DFT results

formula; system; method; remark; dissociation energy at 0 K [eV]
gas-phase reaction Ir(NH₂)₃⁻ → Ir(NH₂)₂⁻ + NH₂; -; ωB97M-V//ωB97X-D3(BJ); not checked against measurements; 2.24
gas-phase dissociation Zr(iPr)(OMe)3⁻ → Zr(OMe)3 + iPr⁻; -; ωB97M-V//ωB97X-D3(BJ); "not checked against measurements; the ion is at best metastable"; 2.52
reaction PbF⁺(g) → Pb(g) + F⁺(g); -; ωB97M-V//ωB97X-D3(BJ); "not checked against measurements; an atom's spin-orbit lowering may be too small"; 14.03
formation of the H⁺ fragment ion from gaseous ZrHF₃⁺ by neutral loss of ZrF₃; -; ωB97M-V//ωB97X-D3(BJ); not checked against measurements; 5.81
splitting of V(OH)₂⁺ in vacuum into neutral V(OH) and the OH cation; -; ωB97M-V//ωB97X-D3(BJ); not checked against measurements; 10.54
gas-phase elimination of an atomic bromine anion from SbClBr₂⁻ to leave SbClBr; -; ωB97M-V//ωB97X-D3(BJ); not checked against measurements; 1.45
the gas-phase dissociation SnMe2(OMe)2⁻ → SnMe(OMe)2 + CH3⁻; -; ωB97M-V//ωB97X-D3(BJ); not checked against measurements; 3.02
CF₂Cl⁺ formation from gaseous CF₂Cl₂⁺ by neutral loss of Cl; -; ωB97M-V//ωB97X-D3(BJ); not checked against measurements; 0.30
gas-phase dissociation Te(OMe)⁺ → Te + OCH3⁺ (rearranged); -; ωB97M-V//ωB97X-D3(BJ); not checked against measurements; 0.89
the gas-phase dissociation AlH3(C2H4)⁺ (rearranged) → AlH2(C2H4) + H⁺; -; ωB97M-V//ωB97X-D3(BJ); not checked against measurements; 8.66
gas-phase dissociation Zn(allyl)2⁻ (rearranged) → Zn(allyl) + allyl⁻; -; ωB97M-V//ωB97X-D3(BJ); not checked against measurements; 1.89
HfCl₃(NC₄H₈)⁻(g) → HfCl₂(NC₄H₈)⁻(g) + Cl(g); ligand: pyrrolidino; ωB97M-V//ωB97X-D3(BJ); not checked against measurements; 5.08
the gas-phase dissociation GaMe(OMe)⁺ → GaMe⁺ + OCH3; -; ωB97M-V//ωB97X-D3(BJ); not checked against measurements; 3.45
loss of OH from gas-phase AsO(OH)⁺ to form AsO⁺; -; ωB97M-V//ωB97X-D3(BJ); not checked against measurements; 1.79
GaH₂⁺ formation from gaseous GaH₂Br⁺ by neutral loss of Br; -; ωB97M-V//ωB97X-D3(BJ); not checked against measurements; 0.77
the gas-phase dissociation Ni(C2H4)(CO)3⁺ → Ni(C2H4)(CO)2⁺ + CO; -; ωB97M-V//ωB97X-D3(BJ); "not checked against measurements; far from the other functionals; the double hybrid and the other functionals disagree"; 0.73